Simulation summary

transition state of the gas-phase protolysis Rh(acac)(cod) + HCl → Rh(cod)Cl + Hacac, singlet path; Hacac: acetylacetone (enol), acac: acetylacetonate, cod: 1,5-cyclooctadiene; ωB97X-D3(BJ); Rh-O distance (breaking bond): 2.08 Å; Rh-O Mayer bond order (breaking bond): 0.51; H-Cl distance (breaking bond): 1.56 Å; H-Cl Mayer bond order (breaking bond): 0.53; Rh-Cl distance (forming bond): 2.81 Å; Rh-Cl Mayer bond order (forming bond): 0.34